{"formula": "Sr4BiSbO", "sg": "I4mm", "case": "(110) surface, ending in half a plane of Sr over Sr2BiSbO", "xc": "r2SCAN+rVV10", "empty surface states below conduction bottom [eV]": 0.14, "tensile surface stress averaged over directions [N/m]": 0.3}
{"formula": "gallium arsenide", "case": "vacancy-assisted diffusion of substitutional S on As sites, zinc-blende, q = -2", "xc": "RPA+ on HSE06's orbitals", "remark": "The program warned of gap_may_close; this method missed its lab check", "migration barrier (in all three dimensions) [eV]": 3.08}
{"formula": "MnFe3 (10-11)", "sg": "P6_3/mmc", "case": "outermost layer a half-occupied layer of Fe, subsurface MnFe", "xc": "DFT (r2SCAN)", "work function [eV]": 4.21}
{"formula": "GaTeCl", "sg": "Pnnm", "case": "Ga-on-Te antisite defect", "xc": "r2SCAN+rVV10 with HSE06 band edges", "remark": "further charges may be stable; From another starting structure this defect rearranged the whole cell, so a lower form exists, its energies are upper limits, and its levels may be wrong", "zero phonon line (hole capture at charge 0) [eV]": 1.55, "relaxation energy (hole capture at charge 0) [eV]": 0.92, "mean phonon energy (hole capture at charge 0) [meV]": 13, "lower bound on the Huang Rhys factor (hole capture at charge 0)": 69.4, "classical barrier to nonradiative capture (hole capture at charge 0) [eV]": 0.11, "emission peak if radiative (hole capture at charge 0) [eV]": 0.62}
{"formula": "CuScSb2S5", "sg": "Cmc2_1", "case": "N atom occupying a S lattice site, at (0, 0.21, 0.8), Wyckoff 4a", "xc": "r2SCAN+rVV10 with HSE06 band edges", "transition level above valence band (0/-1) [eV]": 0.03, "transition level below conduction band (0/-1) [eV]": 1.55}
{"formula": "BaAgBi0.5P0.5", "sg": "P63/mmc", "case": "random alloy", "xc": "r2SCAN+rVV10", "mixing energy [meV/atom]": 28.6, "interaction parameter [eV per shared site]": 0.343, "density [g/cm³]": 6.91, "volume above Vegard's law [%]": 0.6}
{"formula": "Pb0.938Cr0.062S", "sg": "Fm-3m", "case": "random alloy", "xc": "hybrid DFT (HSE06)", "calculated band gap [eV]": 0.72}
{"formula": "Li2CdSnS4", "sg": "Pmn21", "case": "S vacancy, site 2a at 0 0.68 0.63", "xc": "r2SCAN with HSE06 band edges", "remark": "further charges may be stable", "transition level above valence band (+2/0) [eV]": 1.11, "transition level below conduction band (+2/0) [eV]": 1.95}